Simulation summary

When a neutral Al-on-Cu antisite (next to 4 Al, 1 Cu and 3 Ni) in Ni3Cu3Al2 (R3m) (32-atom cell) is calculated with HSE06, the N(E) within ~0.4 eV of EF is 0.332 states/eV per atom.

We ran r2SCAN on francium potassium silver antimonide (Fr₃K₂AgSb₂) (R3̄m, #166) and found that its C33 is 36.93 GPa, its C44 is 6.05 GPa, its polycrystalline Poisson's ratio ν (Hill average) is 0.271, its polycrystalline longitudinal sound velocity is 2.247 km/s, its aggregate shear-wave velocity VS is 1.259 km/s and its Debye temperature from elastic constants is 118.8 K.

When a neutral chromium vacancy defect (Vac_Cr) in calcium chromium nitride (Ca₃CrN₃) (Cmcm, #63) (supercell size: 28 atoms) is calculated with PBEsol+DMFT, the maximum long-time d-shell magnetic moment in the paramagnetic phase is 0.041 μ_B and the maximum equal-time d-shell moment is 1.675 μ_B.

We ran PBEsol on Cl substituting for O (next to 1 Co, 1 Cu and 2 Ni) in CuCoNiO4 (Imma) (1 in 16) and found that its net magnetic moment of the simulation cell (spin only) is 0.960 μ_B and its maximum local spin moment is 0.430 μ_B.

We ran PBEsol on a neutral Ga-on-Ru antisite in MgSc4RuGa2 (R-3m) (32-atom cell, from the pure elements) and found that its defect formation enthalpy ΔHf is -0.4 eV.

We ran optB86b-vdW on a (112̄0)-oriented surface of Mg-Y-In compound Mg₂Y₃In (P3̄m1, #164) (10.6 Å slab) and found that its N(E) within ~0.2 eV of EF is 1.182 states/eV per atom.

When Y₄CNS₂ (P2/m, #10) is calculated with HSE06, the calculated energy gap is 0.0 eV.

We ran r2SCAN+D3(BJ) on a neutral O vacancy (site 4 of 8) in Mg3Sn5O8 (Pm) (32-atom cell, from the pure elements) and found that its defect formation enthalpy ΔHf is 4.5 eV.